Computed values

1. SiTi [No. 225], biaxially strained by -1.5% in the (001) plane: PBEsol average volume per atom 15.6 Å³ per atom
2. Si5Sn [No. 10]: GFN1-xTB (tight binding) (remark: without LO-TO splitting) highest Γ-point phonon frequency 488 cm⁻¹
3. CuScF4 [R-3m]: r2SCAN average volume per atom 11.7 Å³ per atom
4. CuF6LiMn [No. 102]: PBE+U formation energy per atom -2.55 eV/atom